{"formula": "HF* → F* + H* on F-precovered Mo(110) (7.1 F atoms/nm²)", "case": "1.12 nm² cell", "xc": "harmonic transition-state theory on rev-vdW-DF2", "remark": "this method missed its lab check on clean surfaces' barriers; any barrier to entering the layer is left out", "log10 of the reaction probability per collision from the gas (300 °C, if the layer doesn't block it)": -3.3}
{"formula": "SiH(CH3)3* → SiH(CH3)2* + CH3* on Ru(0001) precovered with 11.8 Si atoms/nm²", "case": "1.02 nm² cell", "xc": "harmonic transition-state theory on r2SCAN+rVV10//rev-vdW-DF2", "remark": "the same calculation in rev-vdW-DF2 missed its lab check on clean surfaces' barriers; the barrier may be too high, as the path starts above the reactants' lowest state; counts from the reactant's rearranged layer; the top may be too high, as its layer is in a higher form than the reactant's; may be too fast, as any rise to the separated fragments isn't counted", "log10 of the reaction probability per collision from the gas (300 °C)": -11.0}